DFT results

- monoclinic Ga2O3, C_O-Ge_Ga complex, charge 0, at a 3-fold site of O and a 4-fold site of Ga, C1 symmetry: RPBE at r2SCAN's lattice C–Ge bond length at the defect 1.831 Å